Computed values

PBE+D3(BJ) gives Ge4SSe7 in C2 (+0.5% biaxial strain in the (010) plane) (remark: doubtful: it relaxed to a cell whose proportions differ from the given one's by over 8%) a V/N of 26 Å³ per atom.
PBEsol gives CaPbNb2O6 in Amm2 (uniaxial ε_[100] = -4.5%, ε_⊥ = 0) a density of electronic states g(E) within roughly 0.2 eV on either side of the Fermi level of 0.314 states/eV per atom, a strain energy of 36.71 meV per atom and a tension-positive uniaxial stress of -22.20 GPa.
PBE+D3(BJ) gives Al2PAs in R3m (+3.6% biaxial strain in the (0001) plane) a strain energy of 29.07 meV per atom and a mean biaxial stress (tension positive) of 5.692 GPa.
PBE+D3(BJ) predicts that SbTaCl8 in P2 has a hole effective mass (harmonic mean over directions) of 1.838 m₀.
HSE06 predicts that a sheet of MnBi2Se4 has a valence band maximum below the vacuum level of 5.8 eV.
r2SCAN+rVV10 gives dyscrasite (Ag3Sb) in Pmm2 (+2% [001] uniaxial strain) (remark: doubtful) a strain energy of 0.965 meV per atom.
LDA predicts that PbTiO4 in Cmmm (+2.4% biaxial strain in the (001) plane, other dimensions held) has a hole effective mass (harmonic mean over directions) of 1.842 m₀, a strain energy of 15.01 meV per atom and a mean biaxial stress (tension positive) of 8.382 GPa.
LAK predicts that RhCo3 in R-3m has a net spin moment of 1.6 μB/atom.
GFN1-xTB (tight binding) gives anatase (titanium dioxide) (under biaxial strain of +1% in the (001) plane) a lowest q = 0 optical phonon frequency ν_opt (minus sign if imaginary) of -33.71 cm⁻¹.
HSE06@PBE gives PbAl2HfO6 in Imm2 a theoretical electronic band gap of 4.6 eV.
PET-OMat-S (machine-learned potential) gives IrPtNi6Si8 in Pm a bulk modulus B_0 of 171 GPa.
PBEsol gives ordered In0.75Ga0.25P0.75Sb0.25 in Pmm2 a unit-cell edge length a of 4.170 Å, a unit-cell parameter b of 8.414 Å, a cell length c of 5.896 Å, a density ρ of 5.048 g/cm^3 and an average nearest-neighbor distance of 2.502 Å.
PBEsol predicts that Cu6AlSn in Pmm2 has a longest Sn–neighbour distance in the first coordination sphere of 2.689 Å.
r2SCAN predicts that Ti3AlC in Pm-3m (at 6 GPa) has a density of electronic states g(E) within roughly 0.2 eV on either side of the Fermi level of 0.518 states/eV per atom.
PBEsol predicts that CuBiO2 in Immm (under biaxial strain of -0.75% in the (010) plane) has a theoretical minimum direct band gap of 0.652 eV.
PBEsol predicts that NiFe2 in Fm-3m has a density of electronic states g(E) within roughly 0.2 eV on either side of the Fermi level of 1.150 states/eV per atom, a mean Fermi velocity ⟨v_F⟩ of 2.468 10⁵ m/s, a spin polarization near E_F of -70.98 %, a second-order elastic constant C11 of 184.0 GPa, a second-order elastic constant C12 of 143.3 GPa and a second-order elastic constant C44 of -11.04 GPa.